DFT-PBEsol predicts that BaPbGa2Al2Se8 (P422) has a formation energy per atom of -0.9 eV per atom.
DFT-r2SCAN gives ZnMgTe₂ (Pmn2₁) a formation energy per atom of -0.8 eV per atom.